Simulation summary

Calculations on V2CuSe2S2 (F-43m) with DFT-r2SCAN yield a magnetic polarization J of 0.28 T.
Calculations on Ga2Ba6O (P21/c) with DFT-r2SCAN yield a magnetic polarization J of 0.037 T and a spin polarization at EF of -2 %.
With DFT-r2SCAN, we obtain for NaPuW2O8 (I-4) a magnetic polarization J of 0.36 T.
Calculations on Ti2PaBa3O9 (P-3m1) with DFT-r2SCAN yield a magnetic polarization J of 0.055 T and a spin polarization at EF of 100 %.
In the lab, Fe3Si (Fm-3m) shows a saturation magnetisation of 1.24 T. With DFT-r2SCAN, we obtain for Fe3Si (Pm-3m) a magnetic polarization J of 1.90 T and a spin polarization at EF of -5 %.
With DFT-r2SCAN, we obtain for IrBaTl2O6 (Pmn21) a magnetic polarization J of 0.090 T and a spin polarization at EF of -76 %.
With r2SCAN+rVV10, we obtain for Rb5As2I2 (Cmce) a magnetic polarization J of 0.032 T and a spin polarization at EF of -100 %.
Calculations on FeAg2K3Cl9 (C2/m) with r2SCAN+U+rVV10 yield a magnetic polarization J of 0.12 T and a spin polarization at EF of 95 %.